DFT results

Q: What does r²SCAN+rVV10 give for Janus SnSeS (at 300 K)?
A: The a-axis lattice thermal conductivity of a single 100 nm grain is 6.9 W m-1 K-1, the phonon thermal conductivity in the b direction inside one 100 nm grain is 6.9 W m-1 K-1 and the lattice thermal conductivity along the c axis within a single 100 nm grain is 0.76 W m-1 K-1.

Task: estimate the r²SCAN+rVV10 result for InAgTeS (I212121, no. 24).
Answer: average volume per atom 28 Å^3/atom